Simulation summary

| Formula | Case | Method | Remark | Result |
|---|---|---|---|---|
| elementary step Al(CH3)Cl* + * → Al(CH3)* + Cl* on Rh(111) | - | optB88-vdW//rev-vdW-DF2 | this method puts whole depositions too far uphill | surface reaction energy ΔE, each adsorbate in its own cell -0.12 eV |
| amorphous SiO2 with 4.1 Si-CH3 per nm² | reaction MoOCl4 → MoOCl4* (with its Mo=O added across a bond of the surface's Si, which opens), 1.45 nm² cell | HSE06-D3(BJ)//r2SCAN+rVV10 | not checked against measurements; may include the release of crowding strain; one patch of a glass that a learned potential made; the slab may have a lower form | energy change of reaction from isolated reactants to adsorbed products 0.17 eV |